DFT results

Crystal, Symmetry, Method, Result
CsInS₂ (110), C2/c, r2SCAN, surface energy 0.35 J/m2
Mo3Ni11C2, Cmmm, r2SCAN, density 8.99 g/cm³; energy above competing phases 231 meV/atom; cohesive energy 5.01 eV/atom; states at Fermi level 0.76 per eV per atom
Mo₄RuPd₃, P4mm, PBEsol, net moment 0.00 μB/atom
Ni7Ga16SeS32, C2/m, r2SCAN+rVV10, bulk modulus 45 GPa